First-principles data

When Cr3WO8 (Cmmm, no. 65) is calculated with MACE-MPA-0 (machine-learned potential), the incompressibility is 188 GPa.